PBEsol+DMFT run on ZrFe₆Ge₆ (P6/mmm) (remark: not the ground state) finished: largest long-lived d-shell local moment in the paramagnetic state = 0.989 μ_B, max. instantaneous d moment = 1.927 μ_B
PBEsol+DMFT run on VPt (P4/mmm) finished: largest long-lived d-shell local moment in the paramagnetic state = 0.295 μ_B, max. instantaneous d moment = 1.927 μ_B, m*/m_band = 1.364
PBEsol+DMFT run on O1-NiO₂ (P3̄m1) finished: largest long-lived d-shell local moment in the paramagnetic state = 0.032 μ_B, max. instantaneous d moment = 1.197 μ_B
PBEsol+DMFT run on SrNi₄SbAs₂ (P4/mmm) finished: largest long-lived d-shell local moment in the paramagnetic state = 0.105 μ_B, max. instantaneous d moment = 0.994 μ_B
PBEsol+DMFT run on Ti₂ZnAl₃ (P2/m) finished: largest long-lived d-shell local moment in the paramagnetic state = 0.155 μ_B, max. instantaneous d moment = 1.661 μ_B, m*/m_band = 1.167
PBEsol+DMFT run on Co₅Al₃ (Cmmm) finished: largest long-lived d-shell local moment in the paramagnetic state = 1.533 μ_B, max. instantaneous d moment = 1.831 μ_B, m*/m_band = 4.237
PBEsol+DMFT run on Heusler MnRu₂Sb, substitutional Sc impurity at the Mn site, 1/8 substitution finished: largest long-lived d-shell local moment in the paramagnetic state = 3.675 μ_B, max. instantaneous d moment = 3.813 μ_B
PBEsol+DMFT run on Cs₂PbCrCl₆ (I4/m) finished: largest long-lived d-shell local moment in the paramagnetic state = 3.863 μ_B, max. instantaneous d moment = 3.922 μ_B
PBEsol+DMFT run on Cr₂GaN (R3m), (112̄0) facet, 8.5 Å thick film finished: largest long-lived d-shell local moment in the paramagnetic state = 2.325 μ_B, max. instantaneous d moment = 2.908 μ_B
PBEsol+DMFT run on MnCo2Sn (Fm-3m), Ga substituting for Sn, 1 in 8 finished: largest long-lived d-shell local moment in the paramagnetic state = 3.587 μ_B, max. instantaneous d moment = 3.730 μ_B
PBEsol+DMFT run on Ti₂W₅ (R3̄m) finished: largest long-lived d-shell local moment in the paramagnetic state = 0.114 μ_B, max. instantaneous d moment = 1.594 μ_B
PBEsol+DMFT run on D022 VAl3 (I4/mmm) finished: largest long-lived d-shell local moment in the paramagnetic state = 0.157 μ_B, max. instantaneous d moment = 1.845 μ_B
PBEsol+DMFT run on Cs₂NiP₂S₆ (P2₁/c), substitutional Rb impurity at the Cs site, 1/8 substitution finished: largest long-lived d-shell local moment in the paramagnetic state = 1.819 μ_B, max. instantaneous d moment = 1.880 μ_B
PBEsol+DMFT run on C54 TiSi₂ finished: largest long-lived d-shell local moment in the paramagnetic state = 0.079 μ_B, max. instantaneous d moment = 1.637 μ_B, m*/m_band = 1.095
PBEsol+DMFT run on TiTaPt₂Al₄ (Pmm2) finished: largest long-lived d-shell local moment in the paramagnetic state = 0.167 μ_B, max. instantaneous d moment = 1.659 μ_B, m*/m_band = 1.054
PBEsol+DMFT run on Ba₂NdCu₂NbO₈ (P4/mmm) finished: largest long-lived d-shell local moment in the paramagnetic state = 0.752 μ_B, max. instantaneous d moment = 0.920 μ_B
PBEsol+DMFT run on PdTeO₃ (P2₁/m), atomically thin sheet, layer number N = 1 finished: largest long-lived d-shell local moment in the paramagnetic state = 0.016 μ_B, max. instantaneous d moment = 0.797 μ_B
PBEsol+DMFT run on NiAu (P4/nmm), (001) surface, 6.9 Å film finished: largest long-lived d-shell local moment in the paramagnetic state = 0.439 μ_B, max. instantaneous d moment = 1.028 μ_B, m*/m_band = 2.832
PBEsol+DMFT run on CaFeOSe (Pnma) finished: largest long-lived d-shell local moment in the paramagnetic state = 3.777 μ_B, max. instantaneous d moment = 3.809 μ_B
PBEsol+DMFT run on HfTiSi (P4/nmm) finished: largest long-lived d-shell local moment in the paramagnetic state = 0.277 μ_B, max. instantaneous d moment = 1.652 μ_B, m*/m_band = 1.218
PBEsol+DMFT run on trirutile-type NiTa₂O₆, substitutional Ga impurity at the Ni site, 1/4 substitution finished: largest long-lived d-shell local moment in the paramagnetic state = 1.858 μ_B, max. instantaneous d moment = 1.905 μ_B
PBEsol+DMFT run on FePtSb₆ (C2/m) finished: largest long-lived d-shell local moment in the paramagnetic state = 0.060 μ_B, max. instantaneous d moment = 1.552 μ_B
PBEsol+DMFT run on SrRu2O6 (P-31m) finished: largest long-lived d-shell local moment in the paramagnetic state = 0.789 μ_B, max. instantaneous d moment = 1.855 μ_B
PBEsol+DMFT run on MoAu₅ (Amm2) finished: largest long-lived d-shell local moment in the paramagnetic state = 1.147 μ_B, max. instantaneous d moment = 2.194 μ_B, m*/m_band = 1.995